PBE gives tetragonal Hf₂Pd (No. 139) an energy of formation of -0.52 eV/atom.

PET-OMAD-S (machine-learned potential) gives Mo2Ru2CN3 (P3m1) (at 4 GPa) a volume of 10.0 Å³/atom.

HSE06 gives Ga2AlAs2Sb (Cm) a calculated band gap of 1.15 eV.

PBE predicts that Si3CGe2 (Imm2) (+4.5% biaxial strain in the (001) plane, other dimensions held) has a density of states within about 0.2 eV of the Fermi level of 0.079 states/eV per atom.